Relaxed structures from a DFT study of an Al vacancy near the interface of pseudomorphic Al0.5Ga0.5N on GaN(0001)

They can include metastable forms and reference structures, such as a clean host or a free molecule. Learned potentials proposed many of the starting structures, and made any amorphous part.

A periodic cell (Al79Ga240N320, charge +2, net moment 1 μB), relaxed in HSE06:
639
Lattice="12.7344 11.0283 0 -12.7344 11.0283 0 0 0 25.6158" pbc="T T T"
N -0.001 1.842 0.726
N -4.783 4.599 0.685
N -1.594 4.6 0.733
N 1.586 4.596 0.685
N 4.77 4.597 0.729
N -6.375 7.357 0.679
N -3.187 7.358 0.73
N -0.006 7.354 0.689
N 3.181 7.356 0.734
N 6.36 7.353 0.686
N -11.146 10.117 0.718
N -7.971 10.115 0.671
N -4.781 10.115 0.727
N -1.599 10.111 0.683
N 1.589 10.114 0.728
N 4.769 10.111 0.684
N 7.957 10.113 0.728
N 11.139 10.111 0.676
N -9.56 12.868 0.68
N -6.375 12.869 0.725
N -3.193 12.868 0.681
N -0.003 12.871 0.724
N 3.177 12.869 0.681
N 6.365 12.871 0.728
N 9.545 12.868 0.685
N -4.785 15.624 0.684
N -1.595 15.628 0.723
N 1.585 15.628 0.676
N 4.772 15.63 0.723
N -3.186 18.384 0.725
N -0.007 18.387 0.671
N 3.18 18.391 0.715
Ga -3.194 3.676 1.339
Ga 3.173 3.675 1.343
Ga -4.787 6.435 1.337
Ga 1.582 6.433 1.342
Ga -9.552 9.198 1.346
Ga -6.381 9.192 1.333
Ga -0.009 9.192 1.339
Ga 6.358 9.191 1.338
Ga 9.553 9.196 1.347
Ga -7.972 11.946 1.338
Ga -1.601 11.948 1.335
Ga 4.766 11.948 1.337
Ga 11.134 11.946 1.336
Ga -4.777 11.954 1.35
Ga 1.593 11.955 1.348
Ga -3.192 14.705 1.335
Ga 0.001 14.711 1.345
Ga 3.174 14.706 1.332
Ga 6.366 14.711 1.349
Ga -4.784 17.462 1.337
Ga -1.589 17.469 1.344
Ga 1.582 17.464 1.327
Ga 4.773 17.469 1.343
Ga -0.009 20.219 1.333
Ga 0.001 3.682 1.355
Ga -1.592 6.44 1.354
Ga 4.776 6.438 1.355
Ga -3.184 9.197 1.35
Ga 3.185 9.198 1.353
Ga -11.143 11.953 1.353
Ga 7.959 11.953 1.351
Ga -6.368 14.709 1.353
N -3.187 3.676 3.299
N 0.001 3.677 3.312
N 3.179 3.674 3.304
N -4.78 6.433 3.297
N -1.592 6.435 3.308
N 1.588 6.431 3.303
N 4.775 6.433 3.31
N -9.552 9.195 3.303
N -6.374 9.192 3.294
N -3.184 9.192 3.305
N -0.004 9.19 3.299
N 3.184 9.192 3.307
N 6.364 9.19 3.298
N 9.552 9.193 3.302
N -7.966 11.948 3.299
N -1.596 11.947 3.295
N 1.592 11.95 3.303
N 4.772 11.947 3.296
N 7.96 11.949 3.306
N 11.141 11.948 3.298
N -11.142 11.95 3.309
N -4.778 11.951 3.305
N -6.37 14.705 3.309
N -3.187 14.705 3.294
N 0 14.707 3.3
N 3.18 14.704 3.292
N 6.368 14.707 3.304
N -4.779 17.462 3.297
N -1.591 17.465 3.299
N 1.588 17.462 3.288
N 4.774 17.464 3.299
N -0.002 20.22 3.294
Ga -0.003 1.837 3.938
Ga -4.777 4.596 3.935
Ga -1.596 4.595 3.934
Ga 1.591 4.596 3.943
Ga 4.771 4.595 3.938
Ga -6.369 7.353 3.93
Ga -3.187 7.352 3.932
Ga -0.002 7.354 3.937
Ga 3.181 7.354 3.933
Ga 6.368 7.355 3.935
Ga -11.146 10.11 3.934
Ga -7.961 10.111 3.936
Ga -4.779 10.109 3.928
Ga -1.593 10.111 3.933
Ga 1.589 10.111 3.931
Ga 4.775 10.112 3.936
Ga 7.958 10.11 3.932
Ga 11.142 10.11 3.933
Ga -9.552 12.867 3.943
Ga -6.372 12.865 3.935
Ga -3.184 12.868 3.931
Ga -0.002 12.867 3.928
Ga 3.183 12.868 3.932
Ga 6.365 12.867 3.932
Ga 9.55 12.868 3.936
Ga -4.775 15.625 3.932
Ga -1.593 15.625 3.926
Ga 1.592 15.625 3.928
Ga 4.772 15.623 3.928
Ga -3.185 18.382 3.929
Ga 0 18.381 3.929
Ga 3.18 18.379 3.925
N 0.004 1.834 5.903
N -4.772 4.592 5.895
N -1.591 4.592 5.896
N 1.596 4.592 5.907
N 4.771 4.592 5.904
N -6.365 7.349 5.889
N -3.182 7.349 5.893
N 0.001 7.35 5.897
N 3.183 7.352 5.894
N 6.369 7.352 5.894
N -11.143 10.111 5.899
N -7.958 10.111 5.9
N -4.774 10.106 5.888
N -1.59 10.108 5.892
N 1.592 10.108 5.892
N 4.777 10.109 5.894
N 7.961 10.109 5.893
N 11.143 10.108 5.892
N -9.55 12.865 5.909
N -6.37 12.863 5.9
N -3.182 12.865 5.89
N 0.001 12.865 5.888
N 3.186 12.865 5.891
N 6.37 12.864 5.892
N 9.554 12.865 5.895
N -4.774 15.623 5.892
N -1.591 15.622 5.887
N 1.594 15.622 5.887
N 4.777 15.62 5.888
N -3.183 18.38 5.889
N 0.001 18.379 5.888
N 3.184 18.377 5.885
Ga -3.182 3.673 6.529
Ga -0.003 3.674 6.526
Ga 3.184 3.672 6.539
Ga -4.773 6.429 6.522
Ga -1.592 6.43 6.526
Ga 1.593 6.435 6.525
Ga 4.776 6.437 6.522
Ga -9.551 9.183 6.516
Ga -6.362 9.185 6.516
Ga -3.181 9.187 6.521
Ga 0.002 9.19 6.522
Ga 3.185 9.192 6.523
Ga 6.37 9.192 6.524
Ga 9.551 9.189 6.524
Ga -11.141 11.945 6.536
Ga -7.96 11.946 6.534
Ga -4.77 11.943 6.517
Ga -1.588 11.946 6.519
Ga 1.594 11.947 6.521
Ga 4.778 11.947 6.523
Ga 7.961 11.946 6.526
Ga 11.141 11.943 6.525
Ga -6.363 14.705 6.519
Ga -3.18 14.704 6.519
Ga 0.002 14.703 6.518
Ga 3.185 14.703 6.52
Ga 6.368 14.701 6.523
Ga -4.772 17.462 6.521
Ga -1.591 17.459 6.519
Ga 1.593 17.458 6.517
Ga 4.776 17.456 6.518
Ga -0.003 20.214 6.52
N -3.176 3.668 8.492
N 0 3.672 8.491
N 3.185 3.665 8.524
N -4.768 6.425 8.482
N -1.587 6.425 8.491
N 1.595 6.432 8.488
N 4.779 6.435 8.486
N -9.548 9.178 8.478
N -6.358 9.181 8.476
N -3.178 9.184 8.484
N 0.004 9.188 8.483
N 3.188 9.189 8.486
N 6.373 9.191 8.484
N 9.555 9.189 8.488
N -11.134 11.945 8.519
N -7.961 11.946 8.516
N -4.767 11.94 8.48
N -1.586 11.944 8.479
N 1.597 11.944 8.482
N 4.782 11.945 8.483
N 7.967 11.945 8.49
N 11.146 11.942 8.486
N -6.36 14.704 8.484
N -3.18 14.701 8.479
N 0.003 14.7 8.48
N 3.188 14.7 8.479
N 6.373 14.698 8.485
N -4.771 17.461 8.482
N -1.591 17.456 8.48
N 1.594 17.455 8.475
N 4.781 17.453 8.479
N -0.002 20.212 8.48
Ga -0.01 1.836 9.113
Ga -4.77 4.587 9.114
Ga -1.592 4.59 9.126
Ga 1.58 4.601 9.11
Ga 4.79 4.602 9.103
Ga -6.36 7.34 9.106
Ga -3.181 7.345 9.114
Ga 0.001 7.354 9.113
Ga 3.186 7.354 9.114
Ga 6.376 7.356 9.111
Ga -11.143 10.084 9.103
Ga -7.951 10.085 9.094
Ga -4.769 10.1 9.109
Ga -1.586 10.108 9.109
Ga 1.595 10.109 9.114
Ga 4.781 10.11 9.113
Ga 7.964 10.107 9.119
Ga 11.146 10.107 9.12
Ga -9.548 12.859 9.144
Ga -6.348 12.867 9.098
Ga -3.172 12.864 9.106
Ga 0.005 12.863 9.111
Ga 3.19 12.864 9.111
Ga 6.372 12.861 9.118
Ga 9.557 12.86 9.124
Ga -4.763 15.626 9.108
Ga -1.587 15.619 9.11
Ga 1.597 15.618 9.109
Ga 4.779 15.614 9.112
Ga -3.179 18.378 9.114
Ga 0.003 18.371 9.108
Ga 3.186 18.364 9.108
N -0.01 1.834 11.081
N -4.761 4.583 11.075
N -1.582 4.582 11.097
N 1.576 4.604 11.081
N 4.794 4.606 11.073
N -6.355 7.334 11.067
N -3.179 7.341 11.079
N 3.185 7.349 11.081
N 0.001 7.354 11.075
N 6.379 7.356 11.073
N -11.144 10.071 11.062
N -7.942 10.076 11.054
N -4.769 10.099 11.074
N -1.585 10.107 11.07
N 1.594 10.105 11.077
N 4.785 10.107 11.073
N 7.966 10.106 11.083
N 11.153 10.113 11.084
N -6.338 12.867 11.066
N -3.169 12.864 11.067
N 0.006 12.86 11.074
N 3.195 12.861 11.071
N 6.377 12.856 11.082
N 9.569 12.858 11.092
N -4.765 15.624 11.071
N -1.589 15.614 11.072
N 1.6 15.615 11.068
N 4.782 15.609 11.074
N -3.179 18.377 11.076
N 0.006 18.365 11.064
N 3.188 18.361 11.067
N -9.543 12.857 11.231
Ga -7.875 11.889 11.641
Ga -3.18 3.665 11.725
Ga 0 3.659 11.73
Ga 3.186 3.754 11.653
Ga -4.768 6.416 11.71
Ga -1.585 6.428 11.705
Ga 1.586 6.45 11.712
Ga 4.79 6.454 11.699
Ga -9.544 9.163 11.695
Ga -6.349 9.159 11.703
Ga -3.17 9.181 11.697
Ga 0.002 9.193 11.71
Ga 3.191 9.196 11.7
Ga 6.374 9.193 11.713
Ga 9.56 9.187 11.707
Ga -11.214 11.878 11.666
Ga -4.742 11.936 11.692
Ga -1.58 11.943 11.708
Ga 1.602 11.947 11.7
Ga 4.782 11.944 11.713
Ga 7.971 11.943 11.713
Ga 11.146 11.939 11.747
Ga -6.347 14.708 11.692
Ga -3.175 14.7 11.708
Ga 0.009 14.7 11.698
Ga 3.188 14.696 11.711
Ga 6.376 14.696 11.703
Ga 1.594 17.447 11.711
Ga 4.783 17.446 11.697
Ga -4.767 17.462 11.71
Ga -1.586 17.452 11.698
Ga -0.009 20.188 11.72
N -9.497 9.187 13.633
Al -9.537 12.847 13.607
N -3.196 3.646 13.697
N 0.051 3.654 13.71
N 3.159 3.668 13.678
N -4.792 6.401 13.681
N -1.55 6.436 13.665
N 1.565 6.414 13.686
N 4.81 6.447 13.662
N -6.382 9.156 13.675
N -3.143 9.198 13.656
N -0.025 9.171 13.681
N 3.221 9.207 13.659
N 6.346 9.172 13.684
N 9.592 9.206 13.664
N -11.107 11.917 13.653
N -7.952 11.908 13.66
N -1.615 11.926 13.678
N 4.76 11.927 13.684
N 11.174 11.936 13.744
N -4.735 11.956 13.654
N 1.631 11.961 13.657
N 8.02 11.962 13.673
N -6.336 14.715 13.658
N -3.215 14.68 13.678
N 0.034 14.716 13.655
N 3.161 14.679 13.68
N 6.412 14.712 13.659
N -4.803 17.439 13.681
N 1.569 17.433 13.677
N -1.563 17.466 13.65
N 4.818 17.462 13.65
N -0.034 20.181 13.669
Al -6.359 7.327 14.249
Al -7.954 10.074 14.228
Ga -6.342 12.864 14.243
Al -4.766 4.58 14.266
Ga -1.583 4.585 14.286
Al 1.588 4.602 14.255
Ga 4.791 4.6 14.254
Ga -3.176 7.343 14.272
Al -0.002 7.357 14.258
Ga 3.19 7.362 14.269
Al 6.378 7.356 14.257
Ga -11.126 10.052 14.338
Ga -4.762 10.096 14.263
Al -1.587 10.108 14.258
Ga 1.599 10.113 14.273
Al 4.784 10.11 14.262
Ga 7.975 10.106 14.281
Al 11.161 10.092 14.276
Al -3.17 12.863 14.252
Ga 0.012 12.865 14.272
Al 3.193 12.861 14.261
Ga 6.387 12.86 14.278
Al 9.583 12.857 14.287
Al -4.766 15.623 14.258
Ga -1.584 15.618 14.272
Al 1.597 15.614 14.26
Ga 4.787 15.61 14.274
Ga -3.171 18.376 14.273
Al 0.001 18.363 14.264
Ga 3.196 18.362 14.275
Ga 0.091 1.801 14.359
N -7.981 10.053 16.131
N -4.791 4.56 16.165
N -1.552 4.608 16.248
N 1.542 4.62 16.158
N 4.789 4.601 16.227
N -6.386 7.303 16.15
N -0.045 7.349 16.158
N 6.341 7.335 16.155
N -3.155 7.366 16.233
N 3.215 7.376 16.235
N -11.111 9.884 16.189
N -4.748 10.12 16.229
N -1.628 10.094 16.156
N 1.622 10.126 16.234
N 4.75 10.09 16.16
N 7.997 10.121 16.24
N 11.115 10.074 16.17
N -3.21 12.846 16.15
N 3.161 12.84 16.158
N 9.579 12.836 16.187
N -6.337 12.877 16.217
N 0.033 12.877 16.231
N 6.42 12.872 16.237
N -4.824 15.594 16.157
N -1.575 15.618 16.232
N 1.563 15.588 16.155
N 4.82 15.613 16.233
N -0.059 18.299 16.152
N 3.248 18.337 16.229
N -3.16 18.384 16.233
N 0.183 1.844 16.462
Ga -3.185 3.661 16.823
Ga -4.772 6.408 16.806
Al -1.594 6.447 16.805
Ga 1.563 6.511 16.815
Al 4.796 6.481 16.801
Al -9.575 9.141 16.771
Ga -6.34 9.118 16.797
Al -3.172 9.19 16.797
Ga -0.014 9.207 16.806
Al 3.194 9.212 16.801
Ga 6.366 9.195 16.806
Al 9.559 9.179 16.803
Al -4.72 11.938 16.794
Ga -1.589 11.944 16.802
Ga 4.777 11.944 16.804
Al 7.985 11.943 16.806
Al 1.603 11.953 16.798
Al -6.36 14.709 16.808
Ga -3.194 14.695 16.803
Al 0.006 14.703 16.795
Ga 3.178 14.692 16.8
Al 6.383 14.693 16.803
Al -1.596 17.44 16.798
Ga 1.582 17.446 16.784
Al 4.792 17.428 16.798
Ga -4.782 17.454 16.804
Ga 0.011 20.171 16.768
Al 0.006 3.749 16.865
Ga 3.131 3.985 16.911
Ga -7.674 11.728 16.89
Ga 11.158 11.879 16.869
N 1.462 1.554 17.08
N -11.246 12.179 18.443
N 0.005 3.76 18.734
N -1.57 6.477 18.697
N 4.804 6.46 18.689
N -9.526 9.222 18.672
N -3.161 9.222 18.691
N 3.214 9.217 18.694
N 9.572 9.206 18.697
N -8.03 11.941 18.725
N -4.763 11.973 18.683
N 1.621 11.971 18.692
N 7.983 11.968 18.698
N -6.346 14.729 18.692
N 0.027 14.725 18.69
N 6.398 14.726 18.697
N -1.572 17.474 18.694
N 4.807 17.483 18.693
N -0.064 20.198 18.743
N -3.224 3.667 18.777
N 3.141 3.707 18.767
N -4.813 6.422 18.763
N 1.552 6.437 18.766
N -6.414 9.181 18.75
N -0.039 9.185 18.763
N 6.33 9.175 18.763
N -1.634 11.935 18.759
N 4.74 11.932 18.762
N 11.074 11.929 18.802
N -3.227 14.685 18.76
N 3.148 14.688 18.76
N -4.817 17.442 18.761
N 1.553 17.446 18.75
Ga -11.176 10.105 19.198
Al -4.795 4.598 19.342
Al -6.382 7.347 19.336
Ga -3.19 7.373 19.341
Al -0.022 7.372 19.345
Ga 3.19 7.378 19.346
Al 6.363 7.36 19.338
Al -7.991 10.081 19.34
Ga -4.775 10.116 19.337
Al -1.606 10.116 19.336
Ga 1.595 10.125 19.338
Al 4.767 10.114 19.337
Ga 7.96 10.116 19.34
Al 11.117 10.096 19.344
Al -9.594 12.906 19.265
Al -3.193 12.868 19.335
Ga 0.005 12.876 19.334
Al 3.173 12.868 19.333
Ga 6.366 12.874 19.339
Al -4.778 15.628 19.337
Ga -1.587 15.626 19.335
Al 1.581 15.622 19.326
Ga 4.777 15.627 19.336
Ga -3.181 18.383 19.337
Al -0.016 18.372 19.321
Ga 3.179 18.378 19.322
Ga -0.1 1.912 19.358
Ga -1.624 4.643 19.363
Al 1.546 4.639 19.381
Ga 4.809 4.633 19.366
Ga -6.35 12.896 19.355
Al 9.511 12.871 19.353
N -9.62 12.852 21.149
N -4.822 4.585 21.23
N 1.546 4.591 21.246
N -6.412 7.344 21.223
N -0.044 7.341 21.232
N 6.323 7.334 21.226
N -8.004 10.104 21.211
N -1.637 10.096 21.225
N 4.734 10.094 21.227
N 11.093 10.094 21.229
N -11.127 10.174 21.191
N -3.234 12.85 21.223
N 3.141 12.851 21.224
N 9.501 12.857 21.238
N -4.822 15.605 21.224
N 1.549 15.609 21.218
N -0.042 18.369 21.213
N 0.013 1.874 21.287
N -1.578 4.629 21.311
N 4.795 4.617 21.302
N -3.164 7.381 21.298
N 3.208 7.376 21.299
N -4.758 10.135 21.29
N 1.615 10.132 21.296
N 7.98 10.131 21.298
N -6.358 12.889 21.29
N 0.021 12.888 21.292
N 6.389 12.89 21.297
N -1.571 15.644 21.293
N 4.797 15.65 21.294
N -3.164 18.4 21.294
N 3.202 18.412 21.279
Al -9.57 9.211 21.829
Al -11.158 11.962 21.848
Ga -0.014 20.226 21.834
Ga -3.211 3.68 21.881
Al -0.013 3.699 21.883
Ga 3.159 3.674 21.865
Ga -4.797 6.436 21.871
Al 4.774 6.449 21.88
Al -1.599 6.453 21.881
Ga 1.573 6.45 21.885
Ga -6.387 9.191 21.867
Al -3.187 9.203 21.871
Ga -0.019 9.197 21.872
Al 3.183 9.204 21.873
Ga 6.349 9.19 21.871
Al 9.544 9.194 21.871
Ga -1.61 11.948 21.867
Ga 4.757 11.948 21.869
Ga 11.11 11.943 21.872
Ga -7.996 11.951 21.852
Al -4.779 11.954 21.871
Al 1.59 11.957 21.867
Al 7.95 11.955 21.875
Al -6.367 14.716 21.879
Ga -3.2 14.703 21.868
Al -0.001 14.712 21.864
Ga 3.165 14.704 21.863
Al 6.361 14.714 21.87
Ga -4.793 17.46 21.87
Al -1.593 17.47 21.863
Ga 1.572 17.461 21.856
Al 4.768 17.474 21.862
N -9.534 9.226 23.727
N -11.115 11.976 23.737
N -3.226 3.664 23.832
N 0.026 3.703 23.767
N 3.141 3.656 23.814
N -4.818 6.422 23.825
N 1.551 6.421 23.833
N -1.565 6.463 23.77
N 4.803 6.456 23.767
N -6.414 9.181 23.818
N -3.159 9.219 23.762
N -0.042 9.177 23.826
N 3.212 9.215 23.764
N 6.327 9.173 23.825
N 9.579 9.214 23.762
N -8.011 11.939 23.803
N -1.635 11.934 23.821
N 4.735 11.932 23.824
N 11.103 11.935 23.822
N -4.753 11.974 23.759
N 1.62 11.973 23.76
N 7.987 11.972 23.766
N -6.341 14.728 23.763
N -3.226 14.69 23.821
N 0.029 14.73 23.757
N 3.143 14.69 23.819
N 6.395 14.731 23.762
N -4.817 17.444 23.824
N 1.552 17.448 23.812
N -1.562 17.488 23.755
N 4.801 17.492 23.754
N -0.033 20.211 23.797
Ga -0.003 1.847 24.393
Al -4.79 4.6 24.405
Ga -1.597 4.607 24.401
Al 1.58 4.599 24.405
Ga 4.772 4.602 24.397
Al -6.382 7.357 24.399
Ga -3.188 7.364 24.398
Al -0.012 7.359 24.41
Ga 3.184 7.364 24.402
Al 6.358 7.354 24.406
Ga -11.146 10.121 24.385
Al -7.979 10.114 24.387
Ga -4.78 10.119 24.394
Al -1.604 10.114 24.403
Ga 1.591 10.12 24.395
Al 4.766 10.113 24.404
Ga 7.958 10.116 24.395
Al 11.135 10.111 24.393
Al -9.567 12.868 24.402
Ga -6.374 12.873 24.392
Al -3.195 12.87 24.401
Ga -0.001 12.875 24.39
Al 3.173 12.87 24.399
Ga 6.364 12.876 24.395
Al 9.538 12.87 24.405
Al -4.785 15.625 24.404
Ga -1.591 15.632 24.389
Al 1.582 15.627 24.395
Ga 4.772 15.634 24.389
Ga -3.183 18.387 24.391
Al -0.008 18.387 24.388
Ga 3.179 18.395 24.378
